Simulation summary

crystal, space group, system, functional, remark, result
4H-SiC, -, "defect pair of vanadium substituting for Si and a vacancy on the C sublattice, on the hexagonal site of C and the hexagonal site of Si, net spin 1 μB at charge +2 and 2 μB at charge +1, in a metastable form at charge +2", DFT-r2SCAN, one charge would lose its carrier to a band, mass-weighted atomic displacement between the relaxed +2 and +1 charge states 0.99 amu^½ Å; largest single-atom relaxation between charge states +2 and +1 0.10 Å
"Ca-doped, O-deficient tetragonal Hf₀.₅Zr₀.₅O₂ (P42/nmc) with Ca on 6.25% of cation sites and compensating vacancies on 3.12% of O sites", -, "clamped to the polar phase's (001) plane at +2% biaxial strain, in its own lowest orientation, one quasi-random Hf15Zr15Ca2O62 cell", r2SCAN+rVV10, "this method missed its lab check; the tetragonal cell is distorted, and is tetragonal only on average", relative energy (polar Pca2_1 film = 0) -0.8 meV per formula unit
aqueous equilibrium [Ce(C6H4O2)2(H2O)4]⁻ ⇌ [Ce(C6H4O2)2(OH)(H2O)]²⁻ + 2 H2O + H⁺, -, "ligand, in any protonation state: catecholate", ωB97M-V/SMD//B3LYP-D4 with no outer waters and a literature proton hydration energy, this method missed its lab check; the method's mean absolute error on like measurements is 4.1 log units, pKa value at 25 °C 11.5; standard Gibbs energy of reaction (ΔrG°) at 25 °C 65.9 kJ mol⁻¹
(111) face of germanium with one hydrogen atom chemisorbed on each outermost atom, -, "gain peak (mostly the Ge-H stretch of GeH bonded to three Ge) in the infrared difference spectrum (after less before, reacting groups only, field normal to the surface, 20 cm-1 line width) of the step Ge-H* + MoO2Cl2 → Ge-MoO2Cl* + HCl, 1.2 nm² cell", r2SCAN+rVV10, not checked against measurements; the product may have lower forms, "gain in integrated IR intensity per cell, taken as that of one line of matching height 29 km/mol"
alpha-quartz GeO₂, P3₁21, "Al_Ge-F_O pair, in its lowest form at each charge", HSEsol, the supercell may bias an open shell's anisotropy; not checked against measurements, "strain derivative of the defect formation energy, dE_f/dε, for biaxial tension in the (001) plane, q = +1, EF at the VBM 7 meV/%; minimum ∂E_form/∂ε over orientations, uniaxial tension along [100] with lateral relaxation, charge state +1, Fermi level at Ev -2 meV/%; max. dE_f/dε over orientations (uniaxial stress ∥ [100], tensile ε > 0, q = +1, EF = E_VBM) 7 meV/%"
amorphous indium-zinc oxide (1:2 In:Zn), -, "O atom (bonded to 2 In and 2 Zn at 1.91 to 2.19 Å), defect-free, quenched sample 3", HSE06 on r2SCAN geometries, such values missed their lab check; a learned potential made the glass, ¹⁷O C_Q 2.59 MHz
hexagonal La₂O₃, -, point defect Ru_La, DFT-HSE06, this charge state isn't settled, "d_min(Ru–O), q = +5 1.88 Å; displacement of Ru from the lattice site in charge state +5 0.55 Å"
Ru(dmbd)(CO)₃* → Ru(CO)₃* + dmbd* on Ru(101̄5) + 5.9 CO/nm², -, "1.69 nm² cell, dmbd: 2,3-dimethylbutadiene", harmonic transition-state theory on RPBE//rev-vdW-DF2, "any barrier to entering the layer is left out; no saddle was found on the path; may be too fast, as any rise to the separated fragments isn't counted", "log10 of the reactive sticking coefficient at 300 °C, neglecting site blocking by the layer -9.8"
a-In–Ga–Zn–O with cation ratio In:Ga:Zn = 2:3:1, -, "In atom (with a share of the trapped electrons; neighbours O at 2.14, 2.15, 2.18 and 2.19 Å; nearest metal Ga at 2.68 Å; 1.75 Å from the defect) at an O vacancy (charge 0; the missing O was bonded to 1 In and 2 Ga; nearest metals Ga at 1.6 Å, In at 1.7 Å, Ga at 2.2 Å, Zn at 2.9 Å and In at 3.1 Å)", DFT-r2SCAN, a learned potential made the glass, number of s electrons gained within the atom's sphere on introducing the defect 0.09
Al(CH₃)₃ on Al-terminated Al₃Ta(110) with 5.7 I atoms per nm² preadsorbed, -, 1.4 nm² cell, r2SCAN+rVV10//rev-vdW-DF2, "the same calculation in rev-vdW-DF2 missed its lab check on clean surfaces; the layer rearranges into a higher form than its reference, and a lower one may exist; it may split as it lands", "surface binding energy of the adsorbate, Eb (negative if bound) -0.78 eV"
"N,N'-dimethylacetamidinate (Me-amd) dissociation Al(Me-amd)(CH₃)₂* → Al(CH₃)₂* + Me-amd* on Al/Ru-terminated RuAl(110)", -, "Me-amd: N,N'-dimethylacetamidinate", harmonic transition-state theory on r2SCAN+rVV10//rev-vdW-DF2, the same calculation in rev-vdW-DF2 missed its lab check on barriers; the slab's lower magnetic state isn't used; further bonds break past the saddle, "log10 of the forward rate constant in s⁻¹ at 200 °C 10.6; log10 of the forward rate constant in s⁻¹ at 300 °C 11.0; log10 of the forward rate constant in s⁻¹ at 400 °C 11.3; log10(k_rev/s⁻¹) at 300 °C, per site at unit coverages 8.7; log₁₀ of the surface reaction probability per collision from the gas phase at 300 °C 0.0"
amorphous In-Ga-Zn oxide (In:Ga:Zn = 2:1:2), -, "O atom (bonded to 3 In and 1 Zn; 3.21 Å from the defect) (the higher in shift of 2 such) at an O vacancy with one H 2.2 Å away (charge -1; as H on metal; the missing O was bonded to 2 In and 1 Zn; the metals nearest to the vacant site are Zn at 1.7 Å, In at 2.0 Å, In at 2.4 Å, Zn at 2.9 Å and Ga at 3.5 Å)", DFT-r2SCAN, "not checked against measurements; a learned potential made the glass; metals trap two of the electrons, and in HSE06 such forms are almost never as stable as charge +1; without the cell's charged background, about 0.2 eV higher per unit of positive charge; with the core hole its sign may differ", "initial-state O 1s core-level binding energy shift relative to the O average in the defect-free film 0.14 eV; O 1s binding energy shift without final-state effects, relative to the same atom in the absence of the defect 0.10 eV"
near-interfacial H_i defect in a heterostructure of a-Al₂O₃ on bixbyite In₂O₃(001), -, "0.6 Å into the amorphous Al2O3 from interface 2, bonded to 1 O at charge +1, bonded to 2 Al at charge -1", HISS, one site in one model; shallow levels aren't counted, thermodynamically stable charge state for all Fermi levels in the gap of bixbyite In₂O₃ 1 e
wet-etch step in which aqueous NH₂O⁻ breaks the Ge-Si bond of the SiGe cluster model GeH(SiH₃)(OH)-SiH₃, -, "3 further explicit waters, etchant at 1 mol/L, direct path with no adduct", PBE0-D3(BJ)/SMD//B3LYP-D4, this method missed its lab check; the change with temperature is unreliable; ωB97M-V's barriers for Ge and SiGe are far above those from measured etch rates, lg(k/s⁻¹) per bond from Eyring theory at 80 °C and c(etchant) = 1 mol/L -1.7
diamond cubic Si, Fd3̄m, "In_Si-Feᵢ pair, in its lowest form at each charge", DFT-HSE06, -, "change in defect formation energy at -1.5% volumetric strain under hydrostatic deformation, charge state +1, Fermi level at the VBM 171 meV; change in defect formation energy at +1.5% volumetric strain under hydrostatic deformation, charge state +1, Fermi level at the VBM -166 meV; strain-induced change in formation energy of the defect in charge state +1 with the Fermi level at the valence band maximum, most favourable orientation, (001) biaxial strain of -2% 317 meV; strain-induced change in formation energy of the defect in charge state +1 with the Fermi level at the valence band maximum, most favourable orientation, (001) biaxial strain of +2% -145 meV; strain-induced shift in formation energy for the lowest-energy defect orientation, uniaxial stress along [110], -1% strain, q = +1, EF = E_VBM 100 meV; strain-induced shift in formation energy for the lowest-energy defect orientation, uniaxial stress along [110], +1% strain, q = +1, EF = E_VBM -40 meV"
monoclinic Ga₂O₃, -, "point defect Te_O, charge +1, spin 1/2, on the O site with 3 Ga at a mean 1.91 Å, about Cs symmetry, nucleus: Ga with 4 O at 1.82 to 1.89 Å, 3.12 Å from the atom with the most spin, mean of 2 alike", DFT-HSE06, this charge is never the stable one, CQ(⁶⁹Ga) 18.3 MHz; asymmetry parameter η 0.40; ∫(ρ↑ − ρ↓) dV over the atom's Voronoi cell 0.009 electrons; Ns↑ − Ns↓ in the atom's PAW sphere -0.002 electrons; local p-channel spin population (PAW-sphere projection) -0.002 electrons; atomic d spin population ρd (PAW sphere) 0.001 electrons
"Br-covered GaAs(110) at a coverage of 3.0 Br atoms/nm², starting from the clean surface", -, "reaction Br(g) → Br(surface), 1.35 nm² cell", r2SCAN+rVV10, "this method missed its lab check on metals; a rebuilt layer, which a real surface needn't reach", "avg. reaction energy, zero to current coverage -2.91 eV"
bare C54-TiSi2(001), -, "O atom (in C3CoO3; bonded to C, and to Ti of the surface; O-C 1.18 Å, O-surface Ti 2.43 Å) of reacted Co(CO)3(NO) (split into C3CoO3 (on Si and Ti), N (on Si and Ti) and O (on Si and Ti)), coverage 0.64 per nm²", RPBE ΔSCF on r2SCAN+rVV10 geometries, "not checked against measurements; the thin slab distorts; the surface is metastable, as it has a lower form; other products may be lower", O 1s binding energy shift relative to O bonded to C in gas-phase Co(CO)₃(NO) (work function of the adsorbate-free surface added) -3.55 eV
Mo impurity at the Sigma 3 (112) symmetric tilt boundary about [11̄0] in bcc W, -, one solute atom per 0.74 nm², DFT-r2SCAN, only its sign was checked against measurements, "Rice-Wang change in work of separation per solute atom, solute at its most stable site on either fracture surface (negative if embrittling) -0.30 eV; ΔW_sep per unit area with the solute on its preferred fracture surface, at the most stable site -0.07 J m-2"
Cl on O's site in amorphous InGaZnO4 (cooled at 270 K/ps), -, -, DFT-r2SCAN, "a learned potential made the glass; not checked against measurements; some of its traps are shallow in r2SCAN, and may ionise in a larger cell", "transition energy E(+1/-1), standard deviation over sites 0.18 eV"
gaseous CuS, -, name: copper monosulfide, binary-encounter-Bethe (BEB) theory on G0W0 levels//ωB97X-D3(BJ), not checked against measurements, total EI cross section (10 eV) 0.233 Å²; total EI cross section (12 eV) 0.852 Å²; total EI cross section (15 eV) 1.92 Å²; total EI cross section (20 eV) 3.34 Å²; total EI cross section (30 eV) 5.32 Å²; total EI cross section (50 eV) 6.98 Å²
a Ge dangling bond (backed by three Si) near the interface of SiO2 on relaxed Si0.75Ge0.25(001), -, "0.5 Å into the Si0.75Ge0.25 from interface 2, total charge +1, reaction: Ge-H + H in a bond of the channel → bare Ge + H2", DFT-r2SCAN, one path at one site in one model; may include a change elsewhere in the stack; the reactants have a lower arrangement; only H's modes are counted; the same calculation in HSE06 missed its lab check, "zero-point energy contribution to the forward reaction barrier for hydrogen (¹H) -0.090 eV; change in forward barrier height due to zero-point energy, deuterated -0.064 eV; ZPE(transition state) − ZPE(final state) for hydrogen -0.086 eV; ΔZPE of the reverse barrier with deuterium -0.061 eV; ZPE correction to the reaction energy (H) -0.004 eV; ZPE(final state) − ZPE(initial state), D isotope -0.003 eV"
"fluorinated monoclinic HfO2(001), with 7.6 bridging F per nm²", -, "surface Hf atom (bonded to 4 O and 2 F, and to N of the adsorbate; 1.0 Å below the adsorbate-free surface's top heavy atom) beside intact adsorbed N2H4, coverage 0.95 per nm²", HSE06 ΔSCF on r2SCAN+rVV10 geometries, "its lab check passed, but had no case like this; one of several forms of this termination; the surface is metastable, as it has a lower form; its calibration, in a metal, may not carry over; less sure for a transition metal in a compound", "Hf 4f7/2 BE (vs. E_vac of the adsorbate-free surface, one-point calibration to experiment) 22.71 eV"
adsorbed Ir cluster of 2 atoms on fluorinated alpha-Al₂O₃ (0001) having 15.3 F/nm² in bridging positions, -, "lowest form found, unreacted with the surface", rev-vdW-DF2, the same calculation in r2SCAN+rVV10 missed its lab check, "Eb/n relative to isolated adatoms (positive = attractive) 2.42 eV; energy cost of splitting off one atom as an isolated adatom 4.84 eV; ΔE per atom relative to bulk metal 5.12 eV; average binding energy per atom of the supported cluster, free-atom reference (positive = bound) 2.59 eV"